First-principles data

hafnium(III) nitride in No. 225, Ta impurity, rich limits from the elemental reference phases or the onset of spontaneous vacancy formation, neglecting secondary compound phases by PBEsol on r2SCAN geometries (remark: the same calculation in r2SCAN missed its lab check) → Q (V_Hf mechanism, equilibrium, Hf-rich, from the most stable site) 6.65 eV, equilibrium activation energy for diffusion by the Hf vacancy mechanism, relative to its most stable site (N-rich limit) 4.75 eV